{"compound": "monoclinic Y3Si3O10F", "space_group": "P21/c, #14", "method": "DFT (r2SCAN)", "net spin moment [μ_B/atom]": 0.0}